{"formula": "TiB", "sg": "Pnma", "xc": "RPBE", "RPBE adsorption energy of H [eV]": -1.11}